Task: estimate the r2SCAN on HSE06 geometries result for a substitutional nitrogen impurity at the oxygen site (N_O) in m-zirconium oxide (charge +2, spin 1/2, on the O site with 3 Zr at a mean 2.09 Å, about C1 symmetry, nucleus: Zr with 6 O at 2.06 to 2.27 Å and 1 N at 2.26 Å, 2.26 Å from the atom with the most spin).
Answer: quadrupole coupling eQVzz/h of ⁹¹Zr 21.0 MHz and net spin on the atom (in its Voronoi cell) -0.006 electrons